rev-vdW-DF2 predicts that Al-doped stepped Ru(10-15) (one dopant atom on the Ru site 3.9 Å below the surface) (remark: this method missed its lab check on pure metals) has a substitution energy (Al taken from solid Al, Ru returned to solid Ru) of -0.71 eV. DLPNO-CCSD(T)/CBS//B3LYP-D4 plus ωB97M-V/SMD solvation gives the aqueous cleavage of the In-P bond of In(OH)2(H2O)-PH2 (a cluster model of InP) by OH⁻ (3 further explicit waters, etchant at 1 mol/L, hydrolysis) (remark: this method missed its lab check; the change with temperature is unreliable; the metal has fewer neighbors than in many solids, so may react far more easily than its film; the metal may hold too few waters; ωB97M-V's barriers on metals are below measured ones) a log10 of the Eyring rate per bond in s⁻¹ (80 °C, 1 mol/L of etchant) of -4.3. r²SCAN+rVV10 predicts that tetragonal (P42/nmc) ZrO2 co-doped with 12.5 at.% Lu and 12.5 at.% Ta (cation basis) (fully relaxed Zr24Lu4Ta4O64 supercell, one special quasi-random structure) has a density of 7.135 g/cm³ and an effective polar phonon frequency of 240 cm-1. binary-encounter-Bethe (BEB) theory on Hartree-Fock orbitals with an ωB97M-V threshold gives gaseous AlMe2(CH2Ph) (name: (benzyl)dimethylaluminium) (remark: not checked against measurements) an electron-impact ionization rate coefficient (Maxwellian electrons, kT = 2 eV) of 8.9e-16 m³/s, an electron-impact ionization rate coefficient (Maxwellian electrons, kT = 3 eV) of 6e-15 m³/s, an electron-impact ionization rate coefficient (Maxwellian electrons, kT = 5 eV) of 3.5e-14 m³/s and an electron-impact ionization rate coefficient (Maxwellian electrons, kT = 10 eV) of 1.7e-13 m³/s. r²SCAN with semicore states predicts that an O atom (bonded to 2 In and 1 Ga at 1.87 to 2.19 Å) in amorphous indium gallium oxide with an atomic In:Ga ratio of 1:1 (melt-quench model no. 3, without defects) (remark: such values missed their lab check; a learned potential made the glass) has a quadrupole coupling C_Q of ¹⁷O of 6.15 MHz. RPBE//rev-vdW-DF2 predicts that the reaction Al(CH3)2(Cp)* → Al(CH3)(Cp)* + CH3* on Al-terminated Al3Ta(110) (remark: only an estimate, as no saddle converged) has an activation barrier from the adsorbed reactant of 0.65 eV and an energy of the transition state relative to the gas-phase reactant of 0.48 eV. r2SCAN meta-GGA predicts that one Cl atom replacing one O atom in amorphous In-Ga-Zn oxide (In:Ga:Zn atomic ratio 1:3:2) (remark: a learned potential made the glass; not checked against measurements; some of its traps are shallow in r2SCAN, and may ionise in a larger cell) has a standard deviation over sites of the transition level (+1/-1) of 0.28 eV. HISS gives oxygen vacancy near the interface of silicon (111) with SiO2 (5.6 Å deep in the a-SiO2 layer measured from interface 2, bonded to 2 Si) (remark: one site in one model; one charge is only metastable; the same calculation in HSE06 missed its lab check) a transition level above valence band of Si (+2/0) of -1.01 eV and a transition level above valence band of Si (+1/0) of -2.07 eV. RPBE//rev-vdW-DF2 gives COH(ads) → CO(ads) + H(ads) on Si-terminated TaSi2(10-12) an activation barrier from the adsorbed reactant of 0.60 eV. binary-encounter-Bethe (BEB) theory on Hartree-Fock orbitals with an ωB97M-V threshold predicts that gaseous GeF (name: fluorogermylidyne radical) (remark: not checked against measurements) has a total electron-impact ionization cross section at 50 eV of 4.32 Å², a total electron-impact ionization cross section at 70 eV of 4.47 Å², a total electron-impact ionization cross section at 100 eV of 4.30 Å², a total electron-impact ionization cross section at 200 eV of 3.42 Å², a total electron-impact ionization cross section at 500 eV of 2.04 Å² and a total electron-impact ionization cross section at 1000 eV of 1.25 Å². CCSD(T)//ωB97X-D3(BJ) gives dissociative electron capture by gaseous PbOF to give PbO⁻ and atomic fluorine (remark: not checked against measurements) a thermochemical threshold energy at 0 K of 1.85 eV. r²SCAN with a full core hole gives an O atom (neighbours Ga at 1.85 Å (which has 4 O), Zn at 1.94 Å (4 O), In at 2.06 Å (5 O)) in a-In–Ga–Zn–O with cation ratio In:Ga:Zn = 3:1:2 (quenched structure 3, no defects, broadening of 1 eV, energy axis shifted so the ZnO peak matches experiment) (remark: not checked against measurements; a learned potential made the glass) a peak cross-section of the O K-edge absorption (1st of 3 peaks) of 1.00 Mb, a peak cross-section of the O K-edge absorption (2nd of 3 peaks) of 1.06 Mb and a peak cross-section of the O K-edge absorption (3rd of 3 peaks) of 0.39 Mb. r²SCAN ΔSCF on r²SCAN+rVV10 geometries gives a surface O atom (bonded to 3 Ir, and to Al of the adsorbate; 0.1 Å above the adsorbate-free surface's top heavy atom) beside intact adsorbed AlCl3 on Ir(111) with a quarter monolayer of O adsorbed at fcc hollows in a (2×2) pattern (coverage 0.98 × 10¹⁴ cm⁻²) (remark: its lab check passed, but had no case like this) a core-level O 1s binding energy (from the Fermi level, calibrated to one measured line) of 530.55 eV. transition-state theory on ωB97M-V//r²SCAN+rVV10 gives 3-hexyne adsorbed on amorphous Ta2O5 with 4.7 OH per nm² (1.27 nm² cell) (remark: not checked against measurements; one patch of a glass that a learned potential made; the slab has a lower form) a Arrhenius activation energy of molecular desorption (250 °C) of 0.88 eV, a log10 of the rate constant of molecular desorption in s⁻¹ (150 °C) of 6.5, a log10 of the rate constant of molecular desorption in s⁻¹ (250 °C) of 8.6, a log10 of the rate constant of molecular desorption in s⁻¹ (350 °C) of 9.9 and a log10 of the rate constant of molecular desorption in s⁻¹ (450 °C) of 10.9. r²SCAN-D4//ωB97X-D3(BJ) (ωB97X-V for some structures) predicts that an intermediate in the gas-phase exchange of ligands between WOF4 and AlH(CH3)2 to give WH(O)F3 and Al(CH3)2F (S = 0, new bonds formed and old bonds not yet broken) (remark: not checked against measurements) has an enthalpy at 298 K relative to the separated reactants of -139.1 kJ/mol. transition-state theory on r²SCAN+rVV10 (no better than guessing on published processes) gives the initial uptake of (1-ethyl-1,4-cyclohexadiene)(ethylbenzene)ruthenium after the inhibitor acetylacetone (enol) (100 Pa; a full layer wherever it stays) on pristine Ru(0001) compared to a-SiO2 with a surface OH density of 4.1 per nm² (precursor partial pressure 10 Pa) (remark: this method missed its lab check on sticking probabilities; first steps on ideal surfaces, not a film's selectivity; one patch of a glass that a learned potential made; the limits are for a further step that takes 1 s or no time; the reference surface relaxed to a lower form; the slab has a lower form; this approach missed its lab check on selectivity; uptake on Ru(0001) is rough; uptake on SiO2 is rough) a lower limit of log10 of the uptake rate on Ru(0001) over that on SiO2 (150 °C) of -23.7, a lower limit of log10 of the uptake rate on Ru(0001) over that on SiO2 (250 °C) of -19.8, a lower limit of log10 of the uptake rate on Ru(0001) over that on SiO2 (350 °C) of -16.5, a upper limit of log10 of the uptake rate on Ru(0001) over that on SiO2 (150 °C) of -19.4, a upper limit of log10 of the uptake rate on Ru(0001) over that on SiO2 (250 °C) of -12.6 and a upper limit of log10 of the uptake rate on Ru(0001) over that on SiO2 (350 °C) of -8.9.